Compound & Space group & Case & Functional & Result \\
\hline
Pt3Cu & R-3m & (11-20) surface, 8.2 Å film & AM05 & density of states within about 0.2 eV of the Fermi level 1.577 states/eV per atom \\
Fe2PtNi4 & Cm & - & GGA-PBEsol & density of states within about 0.2 eV of the Fermi level 1.031 states/eV per atom; spin polarisation near the Fermi level -61.66 %; largest spin moment on one atom 2.793 μB \\
Mg5Zn4 & I4/mmm & (100) surface, 13.1 Å film & BEEF-vdW & density of states within about 0.2 eV of the Fermi level 0.413 states/eV per atom \\
orthorhombic CsGaP (cesium gallium phosphide) & Immm, No. 71 & - & r²SCAN & density of states within about 0.2 eV of the Fermi level 0.220 states/eV per atom \\